| compound | case | method | remark | common logarithm of the forward reaction rate coefficient (per second, from the adsorbed state) at 400 °C |
|---|---|---|---|---|
| amorphous SiO₂ with 4.1×10¹⁴ OH/cm² | reaction [C6H6N]* + MoO2Cl2 → Cl* + [C6H6N]MoO2Cl at a full inhibitor layer of aniline (bound by aniline + OH* → C6H6N* + H2O; 3.4 per nm²), less one molecule per cell,, 1.45 nm² surface unit cell, gas-phase pressure of 10 Pa | transition-state theory on HSE06-D3(BJ)//r²SCAN+rVV10 | not checked against measurements; one patch of a glass that a learned potential made; the slab has a lower form; with estimated vibrations | 0.9 |